r2SCAN gives Hᵢ in ordered IrGa₀.₂₅Al₀.₇₅ (I4/mmm, tetragonal) a binding energy E_b of one inserted H atom of -1.16 eV, a ΔV on adding one H atom of 4.6 Å³ and a net cell magnetic moment change ΔM for one added H atom of 0.00 μ_B. r2SCAN predicts that AlIr₇ (Cmmm, orthorhombic) has a magnetic moment of 0.00 μ_B/atom. VASP (PBE) predicts that 2H-BN (thickness 30 µm, doping 2e15 cm⁻³) (remark: an upper limit) has a log10 of the tunneling current at the breakdown voltage of -20 A/cm². r2SCAN predicts that UHf2Hg2 (I4/mmm) has a formation energy from the elements of 0.08 eV/atom. r2SCAN predicts that CsAu(IO3)4 (P-1) has a ρ of 5.38 g/cm³, an energy relative to competing phases of 40 meV per atom and a cohesive energy of 2.82 eV/atom. r2SCAN+rVV10 gives C₃CoN₃ (Fm3̄m, cubic) a magnetic moment of 0.00 μ_B/atom. r2SCAN+rVV10 predicts that the (001) BaRu₂Sb₂ surface (I4/mmm, tetragonal) (alt. termination) has a surface energy σ of 0.90 J m-2. Our DFT code (PBEsol) gives MoS2: monolayer MoS2 with 1 Mo and 3 Si added, structure fa14d1 an E − E_start of -0.45 eV.